r²SCAN shifted to the HSE06 gap + SOC predicts that BaPbGeO4 (space group P212121) has a refractive index at 589 nm (along a) of 2.01, a refractive index at 589 nm (along b) of 2.01 and a refractive index at 589 nm (along c) of 2.03.
r2SCAN meta-GGA gives LaHfCo (space group P4/nmm) a resistivity times mean free path along worst axis of 12.4 ×10⁻¹⁶ Ω m².
r2SCAN meta-GGA gives Y2RhGa3 (space group Cm) (remark: metallic, and in good metals electrons carry most of the heat) an electronic thermal conductivity by Wiedemann Franz at 300 K (PBEsol) of 16 W/(m K), a bulk over shear modulus of 2.16, a longitudinal sound speed of 4.68 km/s, a transverse sound speed of 2.50 km/s, a mean sound speed of 2.80 km/s, a Debye temperature of 308 K and a minimum lattice thermal conductivity of 0.74 W/(m K).
r2SCAN meta-GGA predicts that Ga13Mg3 (space group Amm2) has a width of hyperbolic range of 0.00 eV and a mean interband ε2 from 800 to 2500 nm of 130.